Computed values

Cl_i point defect near the interface of a-HfO2 on a-In3GaZn2O8, in a-In3GaZn2O8, 0.3 Å from interface 2, nearest neighbours 1 O + 1 Zn (q = +1) and 2 Hf + 1 Zn (q = -1)
functional: HSE06 hybrid DFT
remark: one site in one model
total spin magnetisation in charge state +1: 0.00 Bohr magnetons
shortest bond length of the Cl atom, to O, charge state +1: 1.684 Å
q_IAO(Cl), charge state +1: 0.31 e

H_i in the interface region of Al2O3 on In-terminated InP(001), 9.1 Å into the InP from interface 1, the upper cation-terminated (001) face of InP against Al2O3, bonded to 1 P at charge +1, bonded to 1 In at charge -1
functional: HSE06 hybrid DFT
remark: one site in one model
total spin magnetisation in charge state 0: 1 Bohr magnetons
shortest bond length of the H atom, to P, charge state 0: 1.455 Å
q_IAO(H), charge state 0: -0.01 e
largest Hirshfeld-projected spin on any one atom, an In atom, charge state 0: 0.34 Bohr magnetons

vacancy on the Si site near the SiO2-on-4H-SiC(1-100) interface, at a depth of 2.1 Å in the 4H-SiC from interface 2, site bound to 4 C
functional: HSE06 hybrid DFT
remark: one site in one model
total spin magnetisation in charge state -3: 1 Bohr magnetons
shortest C-C distance across the vacancy in charge state -3: 3.24 Å
largest Hirshfeld-projected spin on any one atom, an C atom, charge state -3: 0.56 Bohr magnetons

gallium on the arsenic site near the Al2O3/In0.5Ga0.5As(110) interface, at 5.1 Å into In0.5Ga0.5As off interface 1, the In0.5Ga0.5As (110) upper face bordering Al2O3, with bonds to 2 Ga and 2 In
functional: HSE06 hybrid DFT
remark: one site in one model
total spin magnetisation in charge state +1: 1 Bohr magnetons
Ga–Ga bond length, the shortest bond of the Ga atom, in charge state +1: 2.462 Å
q_IAO(Ga), charge state +1: -0.07 e
largest Hirshfeld-projected spin on any one atom, an Ga atom, charge state +1: 0.24 Bohr magnetons

V_O + N near the interface of m-HfO2(001) on amorphous SiO2, z = 0.8 Å into m-HfO2, with z = 0 at interface 2
functional: HSE06 hybrid DFT
remark: one site in one model
total spin magnetisation in charge state +3: 2 Bohr magnetons
shortest bond length of the N atom, to O, charge state +3: 1.229 Å
q_IAO(N), charge state +3: -0.08 e
largest Hirshfeld-projected spin on any one atom, an N atom, charge state +3: 1.13 Bohr magnetons

Si dangling-bond site backed by three N and substituted with P, near the interface of Si3N4 on the polar orientations of Al0.25Ga0.75N, interface 2, Al0.25Ga0.75N (000-1) (N face)/amorphous Si3N4, d = 5.1 Å into the Si3N4
functional: HSE06 hybrid DFT
remark: one site in one model
total spin magnetisation in charge state -2: 0.00 Bohr magnetons
shortest bond length of the P atom, to N, charge state -2: 1.735 Å
q_IAO(P), charge state -2: 0.36 e

H-decorated N_Si near the (001) Si–Si3N4 interface, 2.1 angstroms inside the silicon from interface 1
functional: HSE06 hybrid DFT
remark: one site in one model
total spin magnetisation in charge state -2: 0.00 Bohr magnetons

V_O carrying 2 extra H atoms near the Al2O3/Ge(001) heterointerface, located 0.4 Å into the amorphous Al2O3 film from interface 1, the upper (001) germanium surface
functional: HSE06 hybrid DFT
remark: one site in one model
total spin magnetisation in charge state -1: 1 Bohr magnetons
largest Hirshfeld-projected spin on any one atom, an Ge atom, charge state -1: 0.40 Bohr magnetons